DFT results

compound & case & method & remark & result \\
\hline
amorphous In-Ga-Zn oxide (In:Ga:Zn = 1:1:2) & In atom (bonded to 6 O; 3.52 Å from the defect) at an O vacancy holding one H (charge +1; as H on metal; the missing O was bonded to 2 In and 2 Zn; nearest metals In at 1.9 Å, Zn at 2.5 Å, In at 2.6 Å, Zn at 3.0 Å and Zn at 3.4 Å) & LAK on r2SCAN geometries & such values missed their lab check, which had only other elements; a learned potential made the glass; the sign means little, as η is near 1 & ¹¹⁵In quadrupolar coupling constant C_Q -182 MHz \\
pristine Ru(0001) & ordered monolayer of the alkyne C14H26 (R-C≡CH → RCC* + ½ H2, R = dodecyl), Γ = 5.29 molecules nm⁻², 1/cell & rev-vdW-DF2 & - & number of gauche torsions along the tails, N_g 0 per cell; average number of bonds to the surface 6 per molecule; average distance from the adsorbate's C to the surface Ru atoms it is bonded to 2.15 Å \\
rearranged OH-terminated amorphous SiO2 after adsorption of 2.8 HF/nm² & simulation cell with a 1.45 nm² cross-section parallel to the surface & rev-vdW-DF2//r2SCAN+rVV10 & a rebuilt layer, which a real surface needn't reach; one patch of a glass that a learned potential made & E_vac(modified) − E_vac(unmodified), each relative to the potential deep in the slab 0.69 eV \\
amorphous indium gallium zinc oxide with an atomic ratio of In:Ga:Zn = 5:1:3 & O atom (bonded to 3 In and 1 Zn; 2.66 Å from the defect) at interstitial H (charge -1; as H on metal; nearest metals Zn at 1.7 Å, In at 1.7 Å, Zn at 2.5 Å, In at 3.1 Å and In at 3.3 Å) & r²SCAN & such values missed their lab check; a learned potential made the glass; usually not the lowest form at this charge & nuclear quadrupole coupling constant C_Q of ¹⁷O -1.20 MHz; electric field gradient asymmetry parameter 0.25 \\
Sc-substituted GaN in the layered hexagonal phase, kept flat, with Sc at 8.33% cation-site occupancy & epitaxial constraint: wurtzite-phase (0001), biaxial strain +3%, single quasirandom configuration, Ga44Sc4N48 & r²SCAN & not checked against measurements & total energy relative to the wurtzite-structure film 372.7 meV per formula unit \\
Si (elemental silicon) & Al_{Si}-F_{i} complex, charge 0, atom: Si with 1 F at 1.69 Å and 3 Si at 2.33 Å, 1.7 Å from the defect & r2SCAN ΔSCF & such values missed their lab check; one k-point can split like atoms by about 0.3 eV; the frozen core may make Si's shifts 10 to 20% too large & Si 2p core-electron binding energy shift (ΔCEBE) relative to the pristine lattice 1.30 eV; Si 2p BE shift due to initial-state effects, relative to the perfect lattice 1.08 eV; final-state relaxation contribution to the Si 2p BE shift from the perfect-lattice value 0.22 eV \\
3C-carborundum & In_{C} center, charge state +2, 3 unpaired electrons, free-carrier scattering neglected, defect concentration 1 × 10²⁰ cm⁻³ & r2SCAN + T-matrix and Boltzmann transport & this method missed its lab check on dopants that give free carriers; the defect's scattering is probably a little low; leaves out scattering by the defect's spin or reorientation & mean defect-induced phonon scattering rate at 2 THz 3.3 ns⁻¹; mean defect-induced phonon scattering rate at 3 THz 880 ns⁻¹; mean defect-induced phonon scattering rate at 4 THz 45 ns⁻¹; mean defect-induced phonon scattering rate at 6 THz 44 ns⁻¹; mean defect-induced phonon scattering rate at 8 THz 150 ns⁻¹; mean defect-induced phonon scattering rate at 12 THz 140 ns⁻¹ \\
CH3C(O)O* + O* → CH2C(O)O* + OH* on Mo(110) & - & harmonic transition-state theory on RPBE//rev-vdW-DF2 & - & lg(k_f/s⁻¹) at 200 °C, site-normalised, unit coverages -2.0; lg(k_f/s⁻¹) at 300 °C, site-normalised, unit coverages 0.6; lg(k_f/s⁻¹) at 400 °C, site-normalised, unit coverages 2.4; log10 of the site-normalized backward rate constant in s⁻¹ at unit coverages, 300 °C 9.6 \\